compound  symmetry  system  method  remark  conduction band minimum below the vacuum level [eV]  expt.
InGaSe2  P63mc  sheet, 3 layers  r²SCAN+D3(BJ)  doubtful  4.87  -
Sr3P4  Fdd2  (010) surface, 12.9 Å film  DFT-r2SCAN  -  2.20  -
Ruddlesden-Popper Ba₂PbO₄  I4/mmm  (001) surface plane, 20.1 Å thick film  DFT-PBE  -  2.79  -
MgSbSe₃  -  2D form  PBE0@PBE  -  4.38  -
ZrGeO₄  I4₁/a  (001) surface plane, 7.9 Å thick film  HSE06@PBE  -  3.14  -
GaAl₄Sb₅  Imm2  (100) surface plane, 8.7 Å thick film  DFT-PBE  -  4.06  -
orthorhombic AgInS₂  -  (100) surface plane, 10.5 Å thick film  HSE06@PBE  -  4.63  -
Sn3S2Se4  R3  sheet, 1 layer  PBE+D3(BJ)  doubtful  5.28  -
Nb₃Br₈  R3̄m  2D form, N = 2 layers  PBE+D3(BJ)  -  4.26  -
PbF2  Fm-3m  (111) surface, 3.4 Å film  DFT-r2SCAN  -  3.03  -
LiCl  -  (101̄0) slab, ~14 Å thick, outermost Cl replaced by Br  HSE06@PBE  -  1.76  -
WMoO4  Cm  sheet, 5 layers  DFT-PBE  -  5.49  -
low quartz (SiO₂)  -  (101̄0) surface plane, 11.4 Å thick film  LAK  doubtful: the cell's symmetry or starting geometry may have kept it from a lower structure  4.57  SiO2 (amorphous): electron affinity = 0.9 eV (298 K)
WV₂MoO₁₀  P4̄  2D form, 1 ML  vdW-DF-C09  -  5.36  -
As₂Se₃  P2₁/c  2D form, 1 ML  PBE+D3(BJ)  -  3.78  -
Sn3GeSe8  P-3m1  sheet, 2 layers  HSE03  -  5.50  -